Simulation summary

Calculations on O_i near the a-Al2O3/bixbyite In2O3(001) interface (0.0 Å into the amorphous Al2O3 from interface 2, bonded to 1 Al + 1 In + 1 O at charge +2, bonded to 4 In at charge -2) with HSE06 hybrid DFT (remark: one site in one model; a metastable level; this method missed its lab check; includes rebonding) yield a vertical level above valence band of bixbyite In2O3 (charge +1 to 0) of 3.28 eV, a relaxation energy after the vertical transition (charge +1 to 0) of 2.21 eV and a mass-weighted displacement ΔQ between the charge states (+1/0) of 10.9 amu^½ Å.